H transfer from adsorbed HCHO to the surface, leaving adsorbed HCO, on Ru(0001) already bearing 1.9 MeCp ligands per square nanometer, 1.59 nm² surface supercell | harmonic transition-state theory on RPBE//rev-vdW-DF2 | log10(k1/s⁻¹), forward step, T = 200 °C 12.8 | log10(k1/s⁻¹), forward step, T = 300 °C 12.8 | log10(k1/s⁻¹), forward step, T = 400 °C 12.8
reaction Rh(C2H4)2(Cp)* + H* → Rh(C2H4)2* + CpH* on Rh(211) precovered with 11.2 H per nm², 1.78 nm² surface supercell | harmonic transition-state theory on r²SCAN+rVV10//rev-vdW-DF2 (remark: the same calculation in rev-vdW-DF2 missed its lab check on clean surfaces' barriers; an adsorbate's ring lies on the surface, and has nearly left its metal; an adsorbed state may be short-lived; only an estimate, as no saddle converged; the slab's lower magnetic state isn't used; may be too fast, as any rise to the separated fragments isn't counted) | log10 of the forward rate constant in s⁻¹ at 200 °C, per site at unit coverages 6.4 | log10 of the forward rate constant in s⁻¹ at 300 °C, per site at unit coverages 7.7 | log10 of the forward rate constant in s⁻¹ at 400 °C, per site at unit coverages 8.6